DFT-r2SCAN run on B at the (10-12)[1-210] symmetric tilt grain boundary in hcp Ru, one solute atom per 0.69 nm² (remark: not checked against measurements) finished: segregation energy of the interstitial solute to the free surface, referenced to an interstitial site in bulk Ru, most favourable site on either fracture surface (negative favours segregation) = -2.05 eV
r2SCAN ΔSCF on r2SCAN+rVV10 geometries run on α-cristobalite SiO2(101) with 4.9 Si-H per nm², surface Si atom (bonded to 4 O; 1.5 Å below the surface's top heavy atom; one of 4 alike) (remark: its lab check passed, but had no case like this) finished: Si 2p3/2 core-electron binding energy (CEBE) relative to vacuum after calibration to a single measured line = 108.37 eV
LAK on r2SCAN geometries run on amorphous InGaZnO4 (cooled at 270 K/ps), O atom (neighbours Zn at 1.89 Å (which has 4 O), Zn at 1.95 Å (5 O), In at 2.02 Å (5 O); 3.09 Å from the defect) at an O vacancy (charge +2; the missing O was bonded to 1 In, 1 Ga and 2 Zn; nearest metals In at 2.4 Å, Zn at 2.4 Å, Ga at 2.6 Å, Zn at 3.0 Å and Zn at 3.2 Å) (remark: such values missed their lab check; a learned potential made the glass) finished: ¹⁷O quadrupolar coupling constant C_Q = 3.55 MHz, asymmetry parameter η of the electric field gradient tensor = 0.70
DFT-r2SCAN run on 180° domain wall on the (010) plane of Pca2_1 HfO2, wall model: tetragonal pattern reversed, polar layers in register (local Pbca symmetry), ε_biaxial = +1% across the polar axis (remark: not checked against measurements) finished: domain wall energy density = -3.2 mJ/m², energy barrier for collective wall migration by one step (O remains in its cation tetrahedron) = 641.3 mJ/m², change of P across the DW, with O remaining inside its cation tetrahedron = 96.6 μC/cm2